DFT results

| formula | symmetry | method | result |
|---|---|---|---|
| HfZrIr₂ | Cmcm | DFT-r2SCAN | shear modulus 74.9 GPa; Young's modulus E 201 GPa; lateral contraction ratio ν 0.34; mass per unit volume 15 g/cm^3; bulk modulus B 207 GPa; A_U 0.58 |
| Ag₂BiAsS₄ | Imma | DFT-r2SCAN | electric field gradient (EFG) V_zz at bismuth nuclei -3.53 ×10²¹ V/m²; asymmetry parameter of the electric field gradient at Bi 0.26; Bi quadrupolar coupling magnitude 36.0 MHz; highest nuclear quadrupole resonance frequency of bismuth 5.97 MHz; electric field gradient (EFG) V_zz at arsenic nuclei 0.159 ×10²¹ V/m²; asymmetry parameter of the electric field gradient at As 0.56 |
| ZrTiMnIr | F4̄3m | DFT-r2SCAN | Fermi-level density of states g(E_F) in the presence of SOC 0.20 per eV per atom; atomization energy per atom with SOC 5.49 eV atom⁻¹ |
| Ba₂Pd₅Cu₅ | Pmmm | DFT-r2SCAN | real dielectric function ε_1(633 nm) -0.46; imaginary part of the dielectric function at 633 nm 16 |
| CsHg2VBr8 | P-1 | r2SCAN+rVV10 | V spin moment magnitude (with SOC) 1.79 μ_B |
| Cs₂MgCl₄ | Pnma | DFT-HSE06 | computed band gap E_g 6.5 eV |
| Na2Cu2Te3 | C2/m | r2SCAN+rVV10 | ΔE_f -0.5 eV atom⁻¹ |
| AuSnAs₂ | C2/m | DFT-r2SCAN | bulk modulus B 66 GPa |
| C₁₂H₂₀N₂O | P2₁ | r2SCAN+rVV10 | mean atoms-in-molecules (AIM) basin volume for C 9.5 Å^3; mean atoms-in-molecules (AIM) basin volume for H 6.1 Å^3; mean atoms-in-molecules (AIM) basin volume for O 14.7 Å^3; mean atoms-in-molecules (AIM) basin volume for N 12.5 Å^3 |
| Ca₂MgIrO₆ | C2/m | DFT-r2SCAN | effective mass of electrons normal to the (100) plane 0.81 mₑ; electron m* (∥ c) 1.5 mₑ; m_e*[010] 1.5 mₑ |
| C₆H₁₆MgO₈ | P2₁/c | r2SCAN+rVV10 | elastic stiffness C11 39.2 GPa; elastic stiffness C12 11.1 GPa; elastic stiffness C13 21.2 GPa; elastic stiffness C22 31.7 GPa; elastic stiffness C23 29.9 GPa; elastic stiffness C33 99.1 GPa |
| Li₄CoCr₃O₈ | P2/m | r2SCAN+U | nearest-neighbour Co–O distance 1.94 Å; nearest-neighbour Cr–O distance 1.98 Å; nearest-neighbour Li–O distance 2.08 Å |
| Ag₃PdBr₆Cl₂ | C2/m | r2SCAN+rVV10 | volume-specific absorption cross-section σ_abs/V of a small sphere in H₂O (400–700 nm) 24 μm²/μm³; volume-specific absorption cross-section σ_abs/V of a small sphere in H₂O (700–1350 nm) 12 μm²/μm³ |
| Sr₂CuIn₇ | P4̄m2 | DFT-r2SCAN | nearest-neighbour Cu–In distance 2.81 Å; shortest In–In distance 2.81 Å; nearest-neighbour Sr–In distance 3.59 Å |
| BaCu₂Te₂ | Pnma | r2SCAN+rVV10 | hull distance 16 meV atom⁻¹; atomization energy per atom 3.97 eV atom⁻¹; mass per unit volume 6.81 g/cm^3; E_form (SOC) -0.860 eV atom⁻¹ |
| Sr2Pd3PtZn4 | P-4m2 | DFT-r2SCAN | interband part of Im ε(ω) at a photon energy of 0.5 eV 83; interband part of Im ε(ω) at a photon energy of 0.75 eV 65; interband part of Im ε(ω) at a photon energy of 1 eV 48; interband part of Im ε(ω) at a photon energy of 1.25 eV 34; interband part of Im ε(ω) at a photon energy of 1.5 eV 25; interband part of Im ε(ω) at a photon energy of 2 eV 13 |